First-principles data

- orthorhombic Au₂Ag₂La (space group No. 71): PET-OMat-S (machine-learned potential) (remark: doubtful: the cell and its end members may not have kept one structure) energy of mixing from LaAu4 and LaAg4 in the I4/mmm structure -40.54 meV/atom